Relaxed structures from a DFT study of interstitial Zn at the As core of the Frank partial of vacancy type in GaAs (F-43m)

They can include metastable forms and reference structures, such as a clean host or a free molecule. Learned potentials proposed many of the starting structures, and made any amorphous part.

The defect in the dipole's cell (As308Ga308Zn), relaxed in r2SCAN:
617
Lattice="21.3215 -21.2769 -1.8854 20.0624 21.2769 1.9412 0 0 16.0337" pbc="T T T"
Ga 26.31 -11.049 0.033
As 26.304 -8.588 0.039
As 19.384 -8.5 0.044
As 12.437 -7.938 0.042
Ga 21.708 -7.757 0.045
Ga 28.547 -7.606 0.021
Ga 14.815 -7.418 0.037
Ga 7.853 -6.667 0.039
As 21.712 -5.312 0.038
As 28.514 -5.198 0.031
As 14.849 -4.994 0.025
Ga 24.014 -4.547 0.037
Ga 17.191 -4.344 0.043
As 7.892 -4.205 0.035
Ga 30.556 -3.872 0.043
Ga 10.258 -3.683 0.024
Ga 3.353 -2.968 0.024
As 24.106 -2.112 0.03
As 17.236 -1.925 0.04
Ga 29.542 -1.692 0.04
Ga 19.556 -1.181 0.044
Ga 26.367 -1.223 0.021
As 3.505 -0.484 0.024
As 37.707 -0.348 0.05
As 19.109 -18.34 0.09
Ga 21.497 -17.579 0.094
As 21.593 -15.117 0.071
Ga 23.954 -14.342 0.061
Ga 16.95 -14.099 0.068
As 23.985 -11.878 0.051
As 17.006 -11.634 0.051
Ga 19.353 -10.95 0.055
Ga 12.427 -10.396 0.052
As 33.07 -7.417 0.059
Ga 35.277 -6.239 0.067
As 35.28 -3.717 0.06
Ga 37.639 -2.842 0.06
As 10.328 -1.223 0.061
Ga 12.722 -0.74 0.118
Ga 8.196 0.121 0.086
As 12.729 1.622 0.833
Ga 9.506 7.631 1.833
As 14.088 7.692 1.937
As 9.536 10.087 1.917
Ga 11.691 11.377 1.946
Ga 27.474 -14.302 2.038
As 13.549 -11.337 2.049
Ga 29.683 -10.589 2.045
As 22.849 -8.588 2.049
As 15.933 -8.288 2.05
Ga 25.16 -7.771 2.043
As 8.963 -7.586 2.047
As 25.155 -5.318 2.042
As 18.305 -5.198 2.045
Ga 20.618 -4.463 2.047
Ga 27.411 -4.381 2.033
Ga 13.746 -4.167 2.034
As 4.474 -3.865 2.034
Ga 6.854 -3.217 2.045
As 20.696 -2.026 2.037
As 27.728 -1.949 2.033
Ga 23.003 -1.255 2.039
As 34.062 -0.296 2.042
Ga 4.739 0.31 2.046
Ga 38.951 0.458 2.048
Ga 31.87 0.999 2.031
As 23.014 1.173 2.046
Ga 25.314 1.954 2.036
As 4.987 2.809 2.02
As 32.155 3.479 2.021
Ga 7.416 3.593 2.04
Ga 34.541 4.033 2.022
As 25.299 4.36 2.024
As 18.506 4.533 2.031
Ga 27.644 4.926 2.021
Ga 20.805 5.305 2.024
As 7.406 6.176 1.956
As 34.655 6.518 2.006
As 27.726 7.358 2.005
As 20.841 7.742 2.001
Ga 30.105 7.86 2.005
Ga 23.157 8.474 2.001
Ga 16.332 8.594 1.988
As 30.124 10.315 1.992
As 23.182 10.916 1.985
As 16.313 11.04 1.963
Ga 25.522 11.59 1.988
Ga 18.615 11.871 1.974
As 25.551 14.034 1.976
As 18.639 14.328 1.96
Ga 20.977 15.103 1.967
As 21.044 17.563 1.957
As 22.68 -18.408 2.104
Ga 17.938 -17.486 2.091
As 25.126 -15.148 2.074
As 18.067 -15.007 2.074
Ga 20.43 -14.276 2.074
As 20.488 -11.813 2.061
As 27.487 -11.795 2.052
Ga 22.826 -11.047 2.055
Ga 15.906 -10.733 2.061
As 29.761 -8.128 2.057
Ga 18.278 -7.635 2.051
Ga 11.325 -7.022 2.057
Ga 31.892 -6.754 2.064
As 11.347 -4.562 2.069
As 31.885 -4.247 2.055
Ga 34.053 -2.919 2.056
As 13.8 -1.767 2.053
Ga 16.149 -1.098 2.062
As 7.028 -0.711 2.094
As 16.277 1.306 2.061
Ga 18.542 2.106 2.054
Ga 13.914 5.292 2.123
As 11.501 4.741 2.469
As 12.762 1.494 3.337
As 10.823 6.908 3.724
Ga 12.885 8.283 3.924
As 12.897 10.722 3.949
As 19.969 20.877 3.939
As 12.465 -7.975 4.033
Ga 3.334 -2.97 4.029
As 17.297 -1.923 4.042
Ga 29.536 -1.687 4.025
Ga 19.599 -1.173 4.043
Ga 26.369 -1.227 4.047
Ga 12.687 -0.835 4.021
As 3.45 -0.484 4.015
As 37.702 -0.35 4.048
Ga 1.129 0.398 4.004
As 30.532 0.506 4.041
Ga 35.356 0.521 4.035
Ga 21.884 2.02 4.043
Ga 15.082 2.131 3.98
As 35.618 3.05 4.029
Ga 3.753 3.653 3.995
As 28.731 4.117 4.046
As 21.908 4.453 4.032
Ga 31.12 4.478 4.039
Ga 24.216 5.192 4.042
Ga 17.419 5.355 4.047
As 31.212 6.934 4.015
Ga 33.576 7.48 4.01
As 24.272 7.62 4.005
As 17.44 7.785 4.004
Ga 26.612 8.269 3.989
Ga 19.737 8.586 4.01
As 26.64 10.7 3.986
As 19.746 11.032 3.984
Ga 29.015 11.235 3.996
Ga 15.133 11.782 3.965
Ga 22.071 11.787 3.988
As 22.108 14.241 3.975
As 15.15 14.26 3.955
Ga 24.459 14.944 3.983
Ga 17.467 15.134 3.962
As 17.501 17.603 3.951
Ga 19.869 18.4 3.956
As 19.104 -18.34 4.1
Ga 21.491 -17.579 4.105
As 21.585 -15.116 4.085
Ga 23.942 -14.34 4.079
Ga 16.952 -14.109 4.08
As 23.968 -11.876 4.067
As 17.011 -11.645 4.068
Ga 19.358 -10.954 4.068
Ga 26.285 -11.046 4.055
Ga 12.444 -10.421 4.051
As 26.288 -8.584 4.054
As 19.39 -8.504 4.059
Ga 21.713 -7.761 4.057
Ga 28.512 -7.568 4.051
As 33.076 -7.451 4.06
Ga 14.83 -7.403 4.061
Ga 7.859 -6.663 4.053
Ga 35.276 -6.254 4.068
As 21.719 -5.314 4.054
As 28.495 -5.171 4.051
As 14.865 -4.972 4.054
Ga 24.02 -4.55 4.051
Ga 17.21 -4.344 4.052
As 7.896 -4.193 4.058
Ga 30.549 -3.866 4.057
Ga 10.266 -3.679 4.135
As 35.278 -3.727 4.056
Ga 37.634 -2.846 4.065
As 24.109 -2.115 4.05
Ga 8.214 0.083 4.137
As 26.393 1.153 4.059
As 19.593 1.26 4.07
As 8.565 2.583 4.075
As 15.142 4.521 4.065
Ga 11.046 3.069 4.196
As 10.334 -1.25 4.75
Ga 28.61 1.829 4.807
Ga 9.534 7.357 5.813
As 7.341 6.147 5.924
As 9.594 9.905 5.862
Ga 11.687 11.329 5.944
Ga 29.718 -10.657 5.992
As 29.776 -8.178 6.024
Ga 11.361 -7.116 6.049
As 11.415 -4.687 6.04
Ga 13.755 -4.053 6.039
As 4.461 -3.857 6.036
As 13.883 -1.614 5.989
Ga 16.227 -1.042 6.034
Ga 4.644 0.333 6.024
Ga 31.933 0.876 6.041
As 4.944 2.815 6.004
As 32.153 3.414 6.03
Ga 7.363 3.603 6.03
Ga 34.528 4.022 6.032
As 25.329 4.343 6.034
Ga 27.663 5.058 6.029
Ga 20.811 5.296 6.041
As 34.655 6.507 6.016
As 13.983 7.519 5.965
As 27.709 7.453 6.014
As 20.862 7.736 6.007
Ga 30.106 7.874 6.014
Ga 16.248 8.515 5.997
Ga 23.173 8.479 6.009
As 30.135 10.324 6.002
As 23.189 10.918 5.994
As 16.279 10.98 5.975
Ga 25.533 11.574 5.997
Ga 18.589 11.84 5.984
As 25.56 14.025 5.988
As 18.621 14.303 5.97
Ga 20.962 15.089 5.975
As 21.027 17.552 5.965
As 22.682 -18.406 6.113
Ga 17.938 -17.487 6.103
As 25.136 -15.147 6.085
As 18.068 -15.009 6.09
Ga 20.431 -14.277 6.092
Ga 27.491 -14.311 6.073
As 20.488 -11.814 6.078
As 27.495 -11.806 6.054
As 13.552 -11.339 6.063
Ga 22.825 -11.047 6.077
Ga 15.908 -10.734 6.073
As 22.848 -8.588 6.067
As 15.937 -8.287 6.066
Ga 25.158 -7.77 6.064
As 8.975 -7.591 6.054
Ga 18.281 -7.632 6.065
Ga 31.892 -6.769 6.054
As 25.155 -5.317 6.06
As 18.304 -5.195 6.062
Ga 20.616 -4.461 6.06
Ga 27.408 -4.372 6.06
As 31.888 -4.255 6.057
Ga 6.83 -3.185 6.056
Ga 34.07 -2.941 6.061
As 20.685 -2.024 6.06
As 27.739 -1.944 6.056
Ga 22.99 -1.257 6.055
As 6.903 -0.652 6.076
As 34.126 -0.329 6.051
Ga 38.936 0.457 6.058
As 22.927 1.171 6.066
As 16.123 1.363 6.059
Ga 25.21 1.915 6.052
Ga 18.44 2.111 6.053
As 18.511 4.539 6.063
Ga 13.998 5.073 6.13
As 12.029 3.518 6.463
As 10.361 -1.223 7.288
Ga 28.612 1.83 7.278
Ga 12.692 -0.536 7.819
Ga 10.281 -3.652 7.941
As 10.681 6.894 7.872
Ga 28.546 -7.613 8.048
As 28.515 -5.203 8.049
As 14.851 -4.932 8.049
As 7.912 -4.181 8.039
Ga 3.334 -2.963 8.037
Ga 26.363 -1.221 8.049
As 3.442 -0.477 8.03
Ga 8.309 0.181 7.954
Ga 1.124 0.4 8.021
As 30.533 0.504 8.041
As 26.397 1.158 8.039
As 35.618 3.049 8.039
Ga 3.758 3.656 8.009
As 28.731 4.124 8.016
Ga 31.122 4.479 8.019
Ga 24.212 5.189 8.024
As 31.215 6.934 8.017
Ga 33.579 7.479 8.018
As 24.268 7.617 8.02
As 17.457 7.799 7.995
Ga 12.838 8.206 7.97
Ga 26.609 8.265 8.036
Ga 19.751 8.593 8
As 12.872 10.668 7.953
As 26.64 10.697 8.012
As 19.752 11.037 7.989
Ga 29.014 11.231 8.006
Ga 15.11 11.758 7.971
Ga 22.076 11.792 7.994
As 15.138 14.246 7.962
As 22.109 14.245 7.982
Ga 24.459 14.95 7.984
Ga 17.457 15.126 7.97
As 17.493 17.598 7.959
Ga 19.861 18.399 7.965
As 19.956 20.878 7.953
As 19.11 -18.34 8.11
Ga 21.498 -17.578 8.117
As 21.598 -15.117 8.098
Ga 23.961 -14.343 8.1
Ga 16.952 -14.103 8.092
As 23.986 -11.879 8.079
As 17.01 -11.638 8.081
Ga 26.311 -11.054 8.076
Ga 19.356 -10.95 8.081
Ga 12.443 -10.431 8.072
As 26.304 -8.592 8.064
As 19.388 -8.5 8.073
As 12.468 -7.986 8.061
Ga 21.71 -7.757 8.071
Ga 14.822 -7.375 8.058
As 33.07 -7.445 8.062
Ga 7.868 -6.653 8.052
Ga 35.272 -6.254 8.078
As 21.713 -5.31 8.067
Ga 24.014 -4.546 8.062
Ga 17.199 -4.318 8.059
Ga 30.554 -3.871 8.061
As 35.277 -3.728 8.073
Ga 37.634 -2.847 8.076
As 24.103 -2.111 8.062
As 17.267 -1.894 8.062
Ga 29.539 -1.692 8.054
Ga 19.576 -1.161 8.065
As 37.703 -0.35 8.071
Ga 35.356 0.52 8.065
As 19.522 1.271 8.083
Ga 21.832 2.02 8.074
Ga 15.035 2.129 8.122
As 8.55 2.819 8.066
As 21.902 4.453 8.053
Ga 17.436 5.378 8.086
As 15.179 4.527 8.158
As 12.629 1.864 8.264
Ga 10.602 4.423 8.25
As 13.735 -1.554 9.894
Ga 9.477 7.574 9.859
As 9.536 10.035 9.928
Ga 11.342 -7.025 10.028
As 11.363 -4.57 9.984
Ga 13.719 -3.997 10.017
As 4.483 -3.849 10.036
Ga 6.863 -3.179 10.034
Ga 16.114 -1.038 10.037
As 7.035 -0.654 9.971
Ga 4.731 0.318 9.999
Ga 31.874 0.997 10.049
As 4.944 2.815 10.029
As 32.157 3.478 10.039
Ga 34.543 4.031 10.042
As 25.293 4.361 10.045
Ga 27.641 4.925 10.039
As 7.362 6.183 9.98
As 34.657 6.516 10.029
As 27.725 7.357 10.023
As 14.094 7.643 9.967
As 20.842 7.741 10.019
Ga 30.105 7.857 10.023
Ga 23.157 8.476 10.019
Ga 16.336 8.583 9.997
As 30.131 10.312 10.011
As 23.187 10.919 10.002
As 16.305 11.027 9.98
Ga 11.689 11.342 9.951
Ga 25.528 11.597 10.004
Ga 18.61 11.864 9.989
As 25.564 14.044 9.989
As 18.632 14.321 9.977
Ga 20.971 15.1 9.983
As 21.03 17.56 9.972
As 22.689 -18.408 10.127
Ga 17.941 -17.489 10.112
As 25.153 -15.153 10.11
As 18.071 -15.011 10.096
Ga 20.434 -14.279 10.099
Ga 27.513 -14.309 10.115
As 20.491 -11.815 10.084
As 27.51 -11.802 10.088
As 13.551 -11.337 10.082
Ga 22.829 -11.049 10.082
Ga 15.903 -10.716 10.079
Ga 29.728 -10.627 10.097
As 22.852 -8.59 10.072
As 15.927 -8.263 10.068
As 29.775 -8.158 10.066
Ga 25.163 -7.773 10.068
As 8.973 -7.576 10.058
Ga 18.273 -7.617 10.072
Ga 31.895 -6.766 10.069
As 25.158 -5.32 10.063
As 18.291 -5.178 10.07
Ga 20.607 -4.451 10.068
Ga 27.414 -4.382 10.052
As 31.889 -4.257 10.063
Ga 34.054 -2.923 10.069
As 20.675 -2.013 10.074
As 27.729 -1.951 10.054
Ga 22.986 -1.25 10.067
As 34.064 -0.298 10.06
Ga 38.95 0.458 10.072
As 22.986 1.178 10.06
Ga 25.293 1.955 10.051
Ga 18.408 2.108 10.101
Ga 7.345 3.611 10.058
As 18.508 4.536 10.096
Ga 20.807 5.302 10.064
As 16.1 1.36 10.162
Ga 13.981 5.245 10.158
As 11.58 4.684 10.572
As 10.325 -1.221 11.448
As 10.865 6.872 11.717
Ga 12.72 -0.647 11.922
As 12.447 -7.933 12.049
As 14.814 -4.896 12.045
Ga 10.251 -3.645 11.974
Ga 3.353 -2.965 12.04
Ga 29.542 -1.692 12.036
As 3.503 -0.482 12.022
Ga 8.204 0.109 12.012
Ga 1.166 0.396 12.022
As 8.541 2.595 12.05
As 35.62 3.05 12.05
Ga 3.762 3.646 12.034
As 31.214 6.936 12.033
Ga 33.578 7.481 12.034
As 24.27 7.62 12.024
As 17.43 7.783 12.026
Ga 12.912 8.292 11.957
Ga 26.611 8.272 12.006
Ga 19.729 8.582 12.023
As 12.894 10.729 11.959
As 26.643 10.704 12.001
As 19.746 11.032 11.999
Ga 29.018 11.244 12.009
Ga 15.131 11.785 11.981
Ga 22.072 11.79 12.002
As 22.114 14.247 11.988
As 15.149 14.262 11.969
Ga 24.465 14.956 11.992
Ga 17.467 15.136 11.979
As 17.501 17.605 11.968
Ga 19.869 18.402 11.976
As 19.967 20.879 11.971
As 19.112 -18.341 12.12
Ga 21.502 -17.584 12.129
As 21.595 -15.121 12.105
Ga 23.955 -14.347 12.105
Ga 16.949 -14.106 12.095
As 23.98 -11.881 12.088
As 17.008 -11.64 12.08
Ga 26.3 -11.052 12.082
Ga 19.354 -10.95 12.083
Ga 12.439 -10.389 12.072
As 26.298 -8.588 12.073
As 19.386 -8.499 12.073
Ga 21.71 -7.757 12.073
Ga 28.527 -7.578 12.059
As 33.08 -7.437 12.068
Ga 14.805 -7.344 12.055
Ga 7.856 -6.655 12.06
Ga 35.279 -6.243 12.082
As 21.714 -5.311 12.069
As 28.504 -5.18 12.062
Ga 24.016 -4.548 12.066
Ga 17.172 -4.312 12.067
As 7.89 -4.186 12.051
Ga 30.557 -3.871 12.067
As 35.281 -3.72 12.071
Ga 37.638 -2.841 12.083
As 24.103 -2.113 12.067
As 17.207 -1.89 12.061
Ga 19.532 -1.164 12.066
Ga 26.367 -1.229 12.064
As 37.707 -0.347 12.072
As 30.534 0.504 12.057
Ga 35.358 0.521 12.056
As 26.396 1.152 12.063
As 19.545 1.267 12.085
Ga 21.848 2.018 12.054
As 28.734 4.119 12.061
As 21.905 4.452 12.066
Ga 31.123 4.479 12.055
Ga 24.214 5.192 12.066
Ga 17.362 5.347 12.095
Ga 14.907 2.126 12.196
As 15.072 4.523 12.178
Ga 11.007 3.067 12.339
Ga 28.612 1.829 12.815
As 12.689 1.479 12.967
Zn 10.512 -1.078 13.78
As 9.659 9.856 13.892
Ga 29.755 -10.659 13.982
As 29.783 -8.177 14.039
As 11.352 -4.577 14.027
Ga 4.727 0.304 14.038
As 4.979 2.793 14.034
As 32.154 3.415 14.047
Ga 7.408 3.555 14.047
As 25.337 4.342 14.05
Ga 27.668 5.061 14.044
As 7.429 6.099 13.975
As 34.654 6.51 14.039
Ga 9.713 7.207 13.952
As 27.711 7.457 14.03
As 14.014 7.63 14.013
As 20.852 7.735 14.025
Ga 30.108 7.882 14.029
Ga 23.165 8.478 14.025
Ga 16.265 8.566 14.015
As 30.135 10.334 14.018
As 23.186 10.918 14.009
As 16.295 11.021 13.994
Ga 11.678 11.347 13.96
Ga 25.53 11.576 14.011
Ga 18.601 11.86 13.998
As 25.558 14.028 13.997
As 18.633 14.32 13.986
Ga 20.973 15.1 13.99
As 21.043 17.561 13.979
As 22.703 -18.409 14.136
Ga 17.938 -17.487 14.118
As 25.162 -15.157 14.101
As 18.066 -15.009 14.102
Ga 20.428 -14.277 14.102
Ga 27.531 -14.332 14.083
As 20.487 -11.813 14.089
As 27.524 -11.817 14.068
As 13.542 -11.319 14.082
Ga 22.824 -11.046 14.086
Ga 15.9 -10.721 14.075
As 22.85 -8.587 14.078
As 15.92 -8.272 14.054
Ga 25.161 -7.767 14.073
As 8.965 -7.58 14.067
Ga 18.267 -7.626 14.073
Ga 11.333 -7.027 14.054
Ga 31.895 -6.768 14.07
As 25.158 -5.315 14.07
As 18.285 -5.19 14.064
Ga 20.601 -4.461 14.068
Ga 27.413 -4.375 14.068
As 31.891 -4.255 14.073
Ga 13.729 -4.057 14.09
As 4.474 -3.86 14.05
Ga 6.849 -3.202 14.065
Ga 34.071 -2.94 14.078
As 20.658 -2.026 14.064
As 27.746 -1.946 14.063
As 13.74 -1.638 14.058
Ga 22.971 -1.259 14.065
Ga 16.108 -1.056 14.085
As 7.015 -0.69 14.065
As 34.125 -0.329 14.068
Ga 38.956 0.457 14.078
Ga 31.933 0.876 14.057
As 22.936 1.168 14.058
Ga 25.217 1.914 14.053
Ga 18.453 2.099 14.112
Ga 34.527 4.023 14.05
As 18.487 4.531 14.095
Ga 13.762 5.202 14.137
Ga 20.789 5.296 14.066
As 16.147 1.351 14.156
As 11.373 4.579 14.254
Ga 28.612 1.831 15.287
Ga 1.169 0.396 16.04
As 26.398 1.157 16.047
Ga 3.786 3.642 16.03
As 28.734 4.124 16.03
Ga 31.123 4.481 16.034
Ga 24.219 5.192 16.036
As 10.892 6.948 16.039
As 31.213 6.938 16.032
Ga 33.574 7.493 16.035
As 24.268 7.62 16.034
As 17.441 7.796 16.016
Ga 12.83 8.385 15.99
Ga 19.737 8.586 16.02
As 26.639 10.702 16.027
As 12.909 10.803 15.978
As 19.748 11.034 16.005
Ga 29.013 11.242 16.021
Ga 15.142 11.825 15.991
Ga 22.072 11.789 16.01
As 22.111 14.244 15.997
As 15.158 14.294 15.981
Ga 24.461 14.947 15.999
Ga 17.476 15.152 15.987
As 17.51 17.618 15.976
Ga 19.881 18.409 15.982
As 19.989 20.884 15.973
As 30.531 0.505 16.056
Ga 35.357 0.52 16.08
As 19.604 1.25 16.084
Ga 21.891 2.014 16.081
As 8.553 2.612 16.098
As 35.618 3.049 16.055
As 21.913 4.449 16.061
As 15.035 4.562 16.121
Ga 17.34 5.367 16.081
Ga 26.609 8.27 16.05
Ga 15.063 2.173 16.195
Ga 10.973 3.358 16.292
